First-principles data

Calculations on a W interstitial defect in monoclinic hafnium oxide (space group P21/c, #14) (charge -1, spin 1/2, about C1 symmetry, nucleus: O with 4 Hf at 2.15 to 2.30 Å and 1 W at 2.28 Å, 2.28 Å from the atom with the most spin) with r2SCAN on HSE06 geometries yield a ¹⁷O NQCC of -2.04 MHz and a site spin magnetisation (Voronoi-cell integration) of 0.028 electrons. With r2SCAN on HSE06 geometries, we obtain for the P-N pair (P_Si–N_O) in alpha-quartz silica (space group P3221, #154) (charge +1, spin 1/2, about C1 symmetry, nucleus: O with 2 Si at 1.60 to 1.62 Å, 2.7 Å from the atom with the most spin) a ¹⁷O NQCC of -4.93 MHz and a site spin magnetisation (Voronoi-cell integration) of 0.018 electrons. With r2SCAN on HSE06 geometries, we obtain for substitutional N on the O site in α-alumina (charge +2, spin 1/2, about C1 symmetry, nucleus: O with 4 Al at 1.85 to 2.01 Å, 2.41 Å from the atom with the most spin) a ¹⁷O NQCC of 2.04 MHz and a site spin magnetisation (Voronoi-cell integration) of 0.090 electrons. With PBEsol on HSE06 geometries, we obtain for Co on In's site in bixbyite In2O3 (space group Ia-3) (charge 0, spin 2, on the In site with 6 O at a mean 2.18 Å, about S6 symmetry, nucleus: O with 1 Co at 2.06 Å and 3 In at 2.16 to 2.23 Å, 2.06 Å from the atom with the most spin, mean of 6 alike) (remark: the sign means little, as η is near 1) a ¹⁷O NQCC of 1.39 MHz.